| Compound | Case | Method | Remark | Result |
|---|---|---|---|---|
| thermal ALD of NiAl on Al/Ni-terminated NiAl(110) from Ni(iPr-amd)2, then Al(CH3CH(CH2)CH3)3 | doses: 10 Pa for 2 s then 100 Pa for 10 s, with 5 s purges, iPr-amd: N,N'-diisopropylacetamidinate | a mean-field microkinetic model on optB88-vdW//rev-vdW-DF2 (worse than guessing on published processes) | this model missed its lab check; the precursor already loosens a ligand as it lands; the model has no sink for the precursor's carbon, so any that stays limits growth; no growth of NiAl, with solid C favoured; that may be false, as this functional puts deposition too far uphill | net Al gain per ALD cycle at a substrate temperature of 100 °C 0.00 atoms/nm²; net Ni gain per ALD cycle at a substrate temperature of 100 °C 0.00 atoms/nm² |
| thermal ALD of Ni2Al3 on Al-terminated Ni2Al3(10-11) from Ni(EtCp)2, then AlH3(N(CH3)3) | doses: 10 Pa for 2 s then 100 Pa for 10 s, with 5 s purges | a mean-field microkinetic model on rev-vdW-DF2 (worse than guessing on published processes) | this model missed its lab check; the model has no sink for the precursor's carbon, so any that stays limits growth; the cycles deposit an excess of the co-reactant's metal, with solid Al4C3 favoured; the co-reactant alone keeps depositing its own metal | net Al gain per ALD cycle at a substrate temperature of 100 °C 6700 atoms/nm²; net Ni gain per ALD cycle at a substrate temperature of 100 °C 0.00 atoms/nm²; net Al gain per ALD cycle at a substrate temperature of 300 °C 1.2e+07 atoms/nm²; net Ni gain per ALD cycle at a substrate temperature of 300 °C 0.032 atoms/nm² |